DFT results

formula	space group	functional	result
YCrB4	Pbam	r²SCAN	ε2 at 3 eV excluding the intraband (Drude) term 14; ε2 at 5 eV excluding the intraband (Drude) term 10
C1 La1 Ru2 Zn2	P4/mmm, No. 123	r²SCAN	ε2 at 3 eV excluding the intraband (Drude) term 11; ε2 at 5 eV excluding the intraband (Drude) term 5.8
Co2 Cu1 Fe1 N1	P4/mmm, No. 123	r²SCAN	ε2 at 3 eV excluding the intraband (Drude) term 11; ε2 at 5 eV excluding the intraband (Drude) term 10
Pd1 Sc2 Zn6	C2/m, No. 12	r²SCAN	ε2 at 3 eV excluding the intraband (Drude) term 13; ε2 at 5 eV excluding the intraband (Drude) term 7.8
As23 Cu44 Sr7	Fm-3m, No. 225	r²SCAN	ε2 at 0.5 eV excluding the intraband (Drude) term 49; ε2 at 0.75 eV excluding the intraband (Drude) term 27; ε2 at 1 eV excluding the intraband (Drude) term 37; ε2 at 1.25 eV excluding the intraband (Drude) term 21; ε2 at 1.5 eV excluding the intraband (Drude) term 11; ε2 at 2 eV excluding the intraband (Drude) term 13
B2 Mg2 Rh5 Sb1	P4/mbm, No. 127	r²SCAN	ε2 at 0.5 eV excluding the intraband (Drude) term 40; ε2 at 0.75 eV excluding the intraband (Drude) term 31; ε2 at 1 eV excluding the intraband (Drude) term 40; ε2 at 1.25 eV excluding the intraband (Drude) term 26; ε2 at 1.5 eV excluding the intraband (Drude) term 22; ε2 at 2 eV excluding the intraband (Drude) term 19
Ag2 Sc1	I4/mmm, No. 139	r²SCAN	ε2 at 3 eV excluding the intraband (Drude) term 8.6; ε2 at 5 eV excluding the intraband (Drude) term 7.2
Ge1 Ir2 Si1 Sr1	P4/nmm, No. 129	r²SCAN	ε2 at 0.5 eV excluding the intraband (Drude) term 48; ε2 at 0.75 eV excluding the intraband (Drude) term 41; ε2 at 1 eV excluding the intraband (Drude) term 37; ε2 at 1.25 eV excluding the intraband (Drude) term 30; ε2 at 1.5 eV excluding the intraband (Drude) term 28; ε2 at 2 eV excluding the intraband (Drude) term 13
Al1 Pd2 Pt5	I4/mmm, No. 139	r²SCAN	ε2 at 0.5 eV excluding the intraband (Drude) term 96; ε2 at 0.75 eV excluding the intraband (Drude) term 78; ε2 at 1 eV excluding the intraband (Drude) term 76; ε2 at 1.25 eV excluding the intraband (Drude) term 55; ε2 at 1.5 eV excluding the intraband (Drude) term 42; ε2 at 2 eV excluding the intraband (Drude) term 29
Ba2Pt7Al12	P-6	r²SCAN	ε2 at 0.5 eV excluding the intraband (Drude) term 73; ε2 at 0.75 eV excluding the intraband (Drude) term 40; ε2 at 1 eV excluding the intraband (Drude) term 41; ε2 at 1.25 eV excluding the intraband (Drude) term 29; ε2 at 1.5 eV excluding the intraband (Drude) term 23; ε2 at 2 eV excluding the intraband (Drude) term 16
Ir2 Li1 Ta1	Fm-3m, No. 225	r²SCAN	ε2 at 3 eV excluding the intraband (Drude) term 26; ε2 at 5 eV excluding the intraband (Drude) term 13
InSn2Bi	I-42d	r2SCAN+rVV10	ε2 at 0.5 eV excluding the intraband (Drude) term 8.6; ε2 at 0.75 eV excluding the intraband (Drude) term 29; ε2 at 1 eV excluding the intraband (Drude) term 26; ε2 at 1.25 eV excluding the intraband (Drude) term 20; ε2 at 1.5 eV excluding the intraband (Drude) term 14; ε2 at 2 eV excluding the intraband (Drude) term 16